{"compound": "FeF4", "space_group": "I4_1md, No. 109", "method": "DFT-PBE", "magnetic moment [μB per atom]": 0.00}
{"compound": "MnTcBr6", "space_group": "P-31m, No. 162", "method": "r²SCAN+U+rVV10", "remark": "the magnetic order is undecided", "magnetic moment [μB per atom]": 0.00}
{"compound": "Sr2CrRuO6", "space_group": "R-3, No. 148", "system": "transition: Curie", "method": "r²SCAN linear response", "θCW (linear response) [K]": -849, "magnon bandwidth from linear-response theory [meV]": 164}
{"compound": "NiPd2O4", "space_group": "C2/m, No. 12", "method": "PBE+U", "largest local moment [Bohr magnetons]": 1.63, "saturation magnetization [T]": 0.03, "Fermi-level spin polarization magnitude [%]": 30}
{"compound": "Lu3Pt2CuIn3", "space_group": "P-62m, No. 189", "method": "DFT-r2SCAN", "shear modulus [GPa]": 48, "elastic modulus [GPa]": 125}
{"compound": "Co3Ir", "space_group": "P6_3/mmc, No. 194", "method": "DFT-r2SCAN", "volume [Å^3/atom]": 11.8}
{"compound": "HfTaB4", "space_group": "Immm, No. 71", "method": "DFT-r2SCAN", "crystal density [g/cm^3]": 11.79, "cohesive energy of the solid [eV per atom]": 7.40, "D(EF) [per eV per atom]": 0.21}
{"compound": "Ce2Mo3O10", "space_group": "I4/mmm, No. 139", "method": "r²SCAN+U", "magnetic moment [μB per atom]": 0.00}
{"compound": "MgFeF6", "space_group": "P2_1/c, No. 14", "method": "r²SCAN+U", "volume increase of the Li-filled structure relative to the unfilled host [%]": 1.3, "mean lithium intercalation potential [V]": 6.32, "mean binding energy of lithium in the interstices [eV per atom]": 6.32, "incorporated Li content x (atoms/f.u.)": 1, "energy of the Li-filled structure relative to competing phases [meV atom⁻¹]": 40}
{"compound": "Na2CdO2", "space_group": "P21/c", "method": "DFT-r2SCAN", "crystal density [g/cm^3]": 4.42, "decomposition energy ΔEd (compound minus competing phases) [meV atom⁻¹]": -1, "cohesive energy of the solid [eV per atom]": 3.13}
{"compound": "CuSnO3", "space_group": "Cc, No. 9", "method": "DFT-r2SCAN", "crystal density [g/cm^3]": 6.84, "decomposition energy ΔEd (compound minus competing phases) [meV atom⁻¹]": 109, "cohesive energy of the solid [eV per atom]": 4.45}
{"compound": "Na2RaSiO4", "space_group": "I-42m, No. 121", "method": "DFT-PBEsol", "theoretical minimum direct band gap [eV]": 3.61}
{"compound": "hexagonal Lu(OH)3", "method": "DFT-r2SCAN", "crystal density [g/cm^3]": 6.54, "decomposition energy ΔEd (compound minus competing phases) [meV atom⁻¹]": 11, "cohesive energy of the solid [eV per atom]": 4.90}
{"compound": "ZnMnFeF6", "space_group": "P4_2nm, No. 102", "method": "a study of an altermagnet's splitting in HSE06 (with r²SCAN+U's k-mesh correction)", "mean altermagnetic spin-splitting energy calculated with the HSE06 hybrid functional [eV]": 0.013}
{"compound": "BiReO4", "space_group": "Cmcm, No. 63", "method": "r²SCAN+rVV10", "crystal density [g/cm^3]": 9.69, "decomposition energy ΔEd (compound minus competing phases) [meV atom⁻¹]": 5, "cohesive energy of the solid [eV per atom]": 5.28, "D(EF) [per eV per atom]": 0.16}
{"compound": "cubic double perovskite Cs2NaBiF6", "method": "DFT-PBE", "crystal density [g/cm^3]": 4.96, "decomposition energy ΔEd (compound minus competing phases) [meV atom⁻¹]": -43, "cohesive energy of the solid [eV per atom]": 3.86}